Computed values

With PBEsol on rescaled r²SCAN geometries, we obtain for an interstitial helium atom (He_i) in tantalum (P42/mnm, #136) (additional low-lying site, He in 4-fold Ta coordination, offset by 1.83 Å from the nearest unrelaxed Ta position) (remark: not checked against measurements) an energy above the r2SCAN ground-state configuration (He coordinated by 4 Ta, ZPE not included) of -0.02 eV.
With PBEsol on rescaled r²SCAN geometries, we obtain for an interstitial chlorine atom (Cl_i) in Ti2CN (I41/amd, #141) (another low site, Cl takes a site of N and pushes that atom out, Cl next to 6 Ti and 7 C and 4 N, one N atom moved from its own site to a site of C, host C displaced off the lattice sites, 0.03 Å from the nearest ideal N site) (remark: not checked against measurements; the lowest interstitial has a host atom off its site, which may take a high barrier to reach; the small cell strains the interstitial, raising its energy) an energy relative to r2SCAN's most stable site (Cl next to 6 Ti, 8 N and 1 C, host C displaced off the lattice sites), without zero-point energy of 0.57 eV.